DFT results

* PbZn3SSe3 in P3m1, on the lattice of PbCd3SSe3: MS0 hole mass (harmonic mean over directions) 0.831 m_e
* MgPb3S2Se2 in R3m, #160: OFR2 hole mass (harmonic mean over directions) 0.197 m_e
* GaSCl in Amm2: r2SCAN+D4 hole mass (harmonic mean over directions) 1.659 m_e
* C8H9NTe in P-1: rVV10 (remark: doubtful) hole mass (harmonic mean over directions) 3.720 m_e
* Na4Al4As3P in P1: EV93 hole mass (harmonic mean over directions) 0.660 m_e
* strontium zinc oxide (SrZnO2) in R-3m, #166: GGA-PBEsol hole mass (harmonic mean over directions) 1.321 m_e, shear modulus (Hill average) 14.63 GPa, Young's modulus (Hill average) 40.81 GPa, elastic constant C11 83.76 GPa, elastic constant C12 35.47 GPa
* t-hafnium oxide, +0.8% uniaxial strain parallel to [110]: GLLB-SC (remark: doubtful) hole mass (harmonic mean over directions) 1.839 m_e
* Nb2Re2S7Te in Pm, +1.5% uniaxial strain along [010]: HLE17 (remark: doubtful: the gap is so narrow that the bands may be inverted) hole mass (harmonic mean over directions) 1.907 m_e